First-principles data

Within r2SCAN with semicore states, a Zn atom (bonded to 4 O at 1.92 to 2.00 Å) in In-Ga-Zn oxide (amorphous, 5:1:3 metal atomic ratio) (sample 2, generated by quenching, no defect introduced) (remark: such values missed their lab check; a learned potential made the glass; the sign means little, as η is near 1) is found to have a C_Q (e²qQ/h) of ⁶⁷Zn of 20.5 MHz.
Within RPBE on rescaled r2SCAN geometries, a suspended (111)-oriented film, 1.86 nm in thickness, of copper (Fm3̄m, #225) (9-atomic-layer slab, ordered O adsorption on the top side at a coverage of 9 × 10¹⁴ atoms/cm², conduction along [101̄] at 300 K) (remark: not checked against measurements; functionals differ widely on its moments) is found to have a width-normalized ballistic conductance at ΔEF = -0.2 eV of 18.4 G₀/nm, a width-normalized ballistic conductance at ΔEF = -0.1 eV of 19.3 G₀/nm, a width-normalized ballistic conductance at ΔEF = +0.1 eV of 18.5 G₀/nm and a width-normalized ballistic conductance at ΔEF = +0.2 eV of 18.9 G₀/nm.
Within HSE06 on r2SCAN geometries, a Zn atom (bonded to 4 O; 2.63 Å from the defect) at interstitial H (charge +1; as a hydroxyl; nearest metals Zn at 2.6 Å, In at 2.7 Å, Zn at 2.8 Å, In at 2.9 Å and In at 3.2 Å) in amorphous indium-zinc oxide (5:1 In:Zn) (remark: such values missed their lab check; a learned potential made the glass) is found to have a C_Q (e²qQ/h) of ⁶⁷Zn of -16.6 MHz.
An In atom (bonded to 5 O at 2.05 to 2.38 Å) in low-density a-InGaZnO₄ (ρ = 5.53 g/cm³) (sample 3, generated by quenching, no defect introduced) was studied in r2SCAN with semicore states (remark: such values missed their lab check, which had only other elements; a learned potential made the glass), where its QCC C_Q for In-115 equals 167 MHz.
Within HSE06 hybrid DFT, F on O's site in amorphous In-Ga-Zn oxide (In:Ga:Zn = 1:4:1) (mean over sites, Fermi level at the conduction band minimum, against ½F2 and ½O2) (remark: a learned potential made the glass; not checked against measurements; some of its traps are shallow in r2SCAN, and may ionise in a larger cell) is found to have a defect formation energy E^f[X^q] for q = -1 of 0.51 eV.
Within r2SCAN meta-GGA, an In atom (bonded to 5 O; 3.18 Å from the defect) at interstitial H (charge +1; as a hydroxyl; nearest metals Zn at 2.3 Å, In at 2.6 Å, In at 2.7 Å, In at 2.9 Å and In at 2.9 Å) in In-Ga-Zn oxide (amorphous, 2:1:1 metal atomic ratio) (remark: not checked against measurements; a learned potential made the glass; without the cell's charged background, about 0.2 eV higher per unit of positive charge; with the core hole its sign may differ) is found to have an In 1s XPS binding energy shift (initial-state approximation) referenced to the mean of all In sites in the defect-free film of 0.22 eV and an initial-state ΔBE(In 1s) vs. the same atom without the defect of 0.06 eV.
Within DFT-LDA, wurtzite GaN alloyed with Zn and Nb at 16.7% and 8.33% of the cation sites, respectively (stress-free, Ga₃₆Zn₈Nb₄N₄₈ SQS supercell, one configuration, monodomain) (remark: not checked against measurements) is found to have a stiffness matrix element C11 of 321 GPa, a stiffness matrix element C12 of 138 GPa, a stiffness matrix element C13 of 109 GPa, a stiffness matrix element C33 of 345 GPa and a stiffness matrix element C44 of 80 GPa.
The reaction HfCp2Cl2 → Hf(C5H5)2Cl* + Cl* (HfCp2Cl2 = dichlorobis(cyclopentadienyl)hafnium) at a full inhibitor layer of acetic acid (bound by AcOH → C2H3O2* + ½ H2; 7.6 per nm²) on bare Ru(0001) (1.57 nm² cell, gas at 10 Pa) was studied in transition-state theory on rev-vdW-DF2//r2SCAN+rVV10 (remark: not checked against measurements; a surface atom is drawn up, over an unknown barrier; an inhibitor lifts off the surface, over an unknown barrier; from a constrained structure, not a true saddle; includes a rearrangement of the surface; the final products' energy is unknown; the inhibitors move aside, over an unknown barrier; with estimated vibrations), where its log₁₀ of the net reaction rate per surface site (s⁻¹) at 150 °C, side reactions ignored equals -47.1, its log₁₀ of the net reaction rate per surface site (s⁻¹) at 250 °C, side reactions ignored equals -38.5 and its log₁₀ of the net reaction rate per surface site (s⁻¹) at 350 °C, side reactions ignored equals -32.7.